First-principles data

NbHSeS (R3m) was studied in r2SCAN+rVV10, where its occupied S 3p band centre relative to the VBM equals -2.72 eV.

Within hybrid DFT (HSE06), cesium hexachlorotungstate(V) (R-3) is found to have a maximum magnitude of the atomic-sphere moment μ(W) of 0.60 Bohr magnetons.

ScAg3Al2 (P63/mmc) was studied in DFT (r2SCAN), where its L* equals 77, its a* (CIELAB colour) equals 3, its CIE b* equals -1 and its metric chroma C*ab equals 3.

Within r2SCAN+rVV10, ammonium heptafluoroprotactinate (P21/c) is found to have an average QTAIM charge of N of -1.16 e, an average QTAIM charge of H of 0.51 e, an average QTAIM charge of Pa of 3.32 e and an average QTAIM charge of F of -0.73 e.

MgLa5 (P-62m) was studied in DFT (r2SCAN), where its density of states at the Fermi level equals 1.47 per eV per atom.

RbCe2CuS4 (Cmcm) was studied in r2SCAN+rVV10, where its mh* (∥ a) equals 24 mₑ.

Within r2SCAN+rVV10, TaCrBa2Se6 (C2/m) is found to have a me* along b of 0.70 mₑ, an electron effective mass me* along the a direction of 1.5 mₑ and an electron effective mass perpendicular to the ab plane of 14 mₑ.

NbTaY2Ge2 (P-4m2) was studied in DFT (r2SCAN), where its 4s-projected electron count per Ge site in the occupied bands equals 1.3, its centroid of the occupied Ge 4s PDOS (EF = 0) equals -8.86 eV, its 4p-projected electron count per Ge site in the occupied bands equals 3.1 and its centroid of the occupied Ge 4p PDOS (EF = 0) equals -2.64 eV.

Rb3CaCd2F9 (P-3m1) was studied in DFT (r2SCAN), where its 4p-projected electron count per Rb site in the occupied bands equals 6.0, its occupied Rb 4p band centre relative to the VBM equals -7.88 eV, its 4d-projected electron count per Cd site in the occupied bands equals 9.9, its occupied Cd 4d band centre relative to the VBM equals -4.80 eV, its 2p-projected electron count per F site in the occupied bands equals 5.8 and its occupied F 2p band centre relative to the VBM equals -1.61 eV.

Within DFT (r2SCAN), Y2Ni3 (Fdd2) is found to have a R(450 nm) of 53 %, a R(550 nm) of 56 %, a R(633 nm) of 59 % and a R(650 nm) of 59 %.

InK2Cl4F (P4/mmm) was studied in r2SCAN+rVV10, where its main component Vzz of the EFG tensor at K equals -0.40 ×10²¹ V/m², its (Vxx − Vyy)/Vzz at the K site equals 0.95, its abs(CQ) for K equals 0.590 MHz, its highest nuclear quadrupole resonance frequency of potassium equals 0.336 MHz, its main component Vzz of the EFG tensor at In equals 5.50 ×10²¹ V/m² and its (Vxx − Vyy)/Vzz at the In site equals 0.00.

Within hybrid DFT (HSE06), VAlMg30O32 (P4/mmm) is found to have a maximum magnitude of the atomic-sphere moment μ(V) of 2.57 Bohr magnetons.

Within r2SCAN+rVV10, RbCaIBr2 (P4mm) is found to have an average QTAIM charge of Rb of 0.88 e, an average QTAIM charge of Ca of 1.54 e, an average QTAIM charge of I of -0.79 e and an average QTAIM charge of Br of -0.82 e.

NiV3Nb2 (R-3m) was studied in DFT (r2SCAN), where its free-carrier plasma energy without interband screening equals 3.64 eV, its lowest of the three principal unscreened plasma energies equals 3.51 eV, its lowest-energy plasmon equals 9.85 eV, its solar energy absorption of an opaque layer equals 37 %, its daylight transmittance of a 10 nm film equals 14 % and its spectral extent of optical hyperbolicity equals 0.00 eV.

Within DFT (r2SCAN), Zn2Pt9V (P4/mmm) is found to have a volume per atom of 14.7 Å³ per atom.

Tl4Pu3TiS8 (R-3m) was studied in r2SCAN+rVV10, where its formation energy per atom equals -1.41 eV per atom.

potassium hexabromoniobate(IV) (P21/c) was studied in r2SCAN+rVV10, where its local magnetic moment on Nb equals 0.69 Bohr magnetons.

Within r2SCAN+rVV10, C13H13NOS (P21) is found to have a me* along b of 8.7 mₑ, a me* (2° from [001]) of 16 mₑ and an effective electron mass at 2° to the a* axis of 28 mₑ.

Within DFT (r2SCAN), In5NiZr (P4/mmm) is found to have a volume per atom of 21.1 Å³ per atom.

PbMgRbCs (Ama2) was studied in r2SCAN shifted to the HSE06 gap, where its computed onset–gap separation (E_onset − E_gap) equals 0.48 eV, its direct-transition absorption onset at α = 10 × 10⁴ cm⁻¹ equals 1.33 eV, its α_dir(589 nm) equals 68 per μm and its ideal PCE at 0.5 μm absorber thickness (direct transitions only) equals 1.5 %.

Within DFT (r2SCAN), Sc3Sn5 (Fddd) is found to have a spectral extent of optical hyperbolicity of 0.00 eV and a mean interband ε″ (800–2500 nm) of 46.

Within r2SCAN+rVV10, GaGeS3 (C2/m) is found to have an incompressibility of 26 GPa.

Within r2SCAN+U+rVV10 shifted to the HSE06 gap, SnMnTl2Cl6 (R-3) is found to have a static index of refraction (electronic only) of 2.06, a high-frequency dielectric constant of 4.24, a refractive index n (λ = 589 nm) of 2.14, a double refraction at long wavelengths of 0.052, a refractive-index anisotropy at 589 nm of 0.055 and an Abbe number (νd) of 17.

Sn2CuSeS3 (R-3m) was studied in DFT (r2SCAN), where its absorption cross section per particle volume (C_abs/V) for a small sphere immersed in water, 400 to 700 nm equals 8.7 μm²/μm³ and its absorption cross section per particle volume (C_abs/V) for a small sphere immersed in water, 700 to 1350 nm equals 5.1 μm²/μm³.

Y3Os4Si12 (Cmce) was studied in DFT (r2SCAN), where its nearest-neighbour bond length d(Os–Si) equals 2.33 Å and its nearest-neighbour bond length d(Y–Si) equals 2.98 Å.

Within DFT (r2SCAN), SnHfScC (P63mc) is found to have a shear elastic modulus of 85.9 GPa, a Young modulus of 209 GPa, a Poisson's ratio (μ) of 0.22, a mass density of 8.30 g/cm3, a bulk modulus B of 122 GPa and a universal anisotropy index A^U of 0.05.

PtNaPS4 (I4/mcm) was studied in r2SCAN shifted to the HSE06 gap, where its direct-transition absorption onset at α = 1 × 10⁴ cm⁻¹ equals 3.43 eV, its computed onset–gap separation (E_onset − E_gap) equals 0.82 eV, its direct-transition absorption onset at α = 10 × 10⁴ cm⁻¹ equals 3.55 eV, its α_dir(589 nm) equals 0.00 per μm and its ideal PCE at 0.5 μm absorber thickness (direct transitions only) equals 1.3 %.

Within r2SCAN+rVV10, C4H12N6 (P21/c) is found to have a density of states effective mass for electrons of 1.9 mₑ, a conduction band effective density of states Nc at 300 K of 6.5e+19 cm^-3, a gap to the next-higher conduction band of 0.00 eV, an effective hole mass of 3.2 mₑ, a hole density-of-states effective mass of 6.5 mₑ and a NV (300 K) of 4.1e+20 cm^-3.

CdHgBaBr6 (P312) was studied in r2SCAN+rVV10, where its density of states effective mass for electrons equals 0.50 mₑ, its conduction band effective density of states Nc at 300 K equals 8.8e+18 cm^-3, its gap to the next-higher conduction band equals 1.31 eV, its effective hole mass equals 3.5 mₑ, its hole density-of-states effective mass equals 5.8 mₑ and its NV (300 K) equals 3.5e+20 cm^-3.

BiSrBSe4 (C2/m) was studied in r2SCAN+rVV10, where its computed energy gap equals 1.39 eV.

Within r2SCAN+rVV10, antimony-121 Mössbauer spectra of Ag2NaRb3Sb2 (Pm) is found to have a ⟨δ⟩ relative to InSb of 0.97 mm/s.

WNbS4 (Pm) was studied in r2SCAN+rVV10, where its N_4d(EF) of Nb in states/(eV·Nb atom) equals 0.89, its N_5d(EF) of W in states/(eV·W atom) equals 0.71 and its N_3p(EF) of S in states/(eV·S atom) equals 0.12.